HSE06 hybrid DFT predicts that tetragonal CdBa2N2 (space group I4/mmm, No. 139) has a calculated Eg (direct) of 1.20 eV.